formula, functional, remark, specific resistance [fΩ m²], mean electron reflection probability [%], conductance per area from the Landauer formula [×10¹⁵ S/m²]
Σ77 (645)[11-2] symmetric tilt grain boundary in CsCl-type IrAl, PBEsol + Landauer transport, the same calculation in r2SCAN missed its lab check on pure metals' clean boundaries; may not be converged, 5.72, 65.1, 0.1138